First-principles data

At the r2SCAN+rVV10 level, Cs$_3$Sn$_2$I$_4$Cl$_3$ (Imm2) shows a n(Cs 5p) per atom summed over filled states of 6.0, a band center ε_5p − E$_{VBM}$ of occupied Cs states of -8.94 eV, a n(Sn 5s) per atom summed over filled states of 1.9, a band center ε_5s − E$_{VBM}$ of occupied Sn states of -6.06 eV, a n(Sn 5p) per atom summed over filled states of 1.6 and a n(I 5p) per atom summed over filled states of 5.5.